Calculated properties

YZnSi (P-6m2)
functional: r2SCAN
formation enthalpy: -0.72 eV per atom

LiAlC (Pnma)
functional: r2SCAN
formation enthalpy: -0.23 eV per atom

manganese iridium oxide (MnIrO₄) (Cmmm, No. 65)
functional: r2SCAN
formation enthalpy: -1.44 eV per atom

Co4Sn6Te3S3 (R-3)
functional: r2SCAN
formation enthalpy: -0.27 eV per atom

Sc₄CO₃ (R3̄m, No. 166)
functional: r2SCAN
formation enthalpy: -2.64 eV per atom

Ge₂Te₃ (R3̄m, No. 166)
functional: PBEsol
formation enthalpy: -0.04 eV per atom

barium tantalum oxide (Ba₂TaO₄) (Pnma, No. 62)
functional: r2SCAN
formation enthalpy: -2.93 eV per atom

Zn4SnS6 (C222)
functional: r2SCAN
formation enthalpy: -0.82 eV per atom

lithium tantalum niobium oxide (Li₂TaNbO₄) (Pmma, No. 51)
functional: r2SCAN
formation enthalpy: -2.61 eV per atom

SF₄ (Fdd2, No. 43)
functional: rev-vdW-DF2
formation enthalpy: -1.68 eV per atom

CsYHf2O6 (P-4)
functional: r2SCAN0
formation enthalpy: -3.48 eV per atom

La₂O₂(O₂) (P1̄, No. 2)
functional: r2SCAN+rVV10
formation enthalpy: -3.08 eV per atom

TeSe₂ (P3̄m1, No. 164)
functional: r2SCAN+rVV10
formation enthalpy: 0.00 eV per atom

lanthanum indium bismuth antimonide (LaInBiSb) (C2/m, No. 12)
functional: r2SCAN+rVV10
formation enthalpy: -0.77 eV per atom

rock-salt ZrN
functional: r2SCAN
formation enthalpy: -1.94 eV per atom
measured: formation enthalpy = -87 kcal/mol, or -1.89 eV/atom (298 K)

Sc3B3N (Cmcm)
functional: PBEsol
formation enthalpy: -1.13 eV per atom

BaAgO2 (P4/mmm)
functional: r2SCAN
formation enthalpy: -1.62 eV per atom

scandium hafnium telluride (Sc₃HfTe₄) (P3̄m1, No. 164)
functional: r2SCAN
formation enthalpy: -1.13 eV per atom

CdVO3 (Pnma)
functional: r2SCAN+U
formation enthalpy: -2.06 eV per atom

Ta₅Ru₃ intermetallic (Im3̄m, No. 229)
functional: r2SCAN
formation enthalpy: -0.36 eV per atom

calcium manganese phosphide (Ca₃Mn₂P₄) (C2/m, No. 12)
functional: r2SCAN
formation enthalpy: -1.09 eV per atom

ErScZr2Ru4 (P4/mmm)
functional: r2SCAN
formation enthalpy: -0.65 eV per atom

calcium vanadium oxide (CaV₂O₄) (P2₁/c, No. 14)
functional: r2SCAN+U
formation enthalpy: -2.81 eV per atom

Y₄O₅S (P3̄m1, No. 164)
functional: HSE06
formation enthalpy: -3.50 eV per atom

potassium strontium copper antimonide (KSrCu₂Sb₂) (P3̄m1, No. 164)
functional: r2SCAN+rVV10
formation enthalpy: -0.56 eV per atom

Ag₃CuZnBeSi₂Se₇S (P1, No. 1)
functional: r2SCANh
formation enthalpy: -0.54 eV per atom

francium hydride (FrH) (Pm3̄m, No. 221)
functional: r2SCAN
formation enthalpy: -0.16 eV per atom

NiAs-type NbS (P63/mmc)
functional: r2SCAN
formation enthalpy: -1.07 eV per atom

zinc hafnium tin nitride (Zn₂HfSnN₄) (Pc, No. 7)
functional: PBEsol
formation enthalpy: -0.51 eV per atom

scandium zirconium niobium nitride (Sc₇ZrNb₂N₁₀) (R3̄m, No. 166)
functional: r2SCAN
formation enthalpy: -2.04 eV per atom

copper iron selenide (CuFeSe₂) (P4̄m2, No. 115)
functional: HSEsol
formation enthalpy: -0.42 eV per atom

LiRhO2 (Fd-3m)
functional: r2SCAN
formation enthalpy: -1.42 eV per atom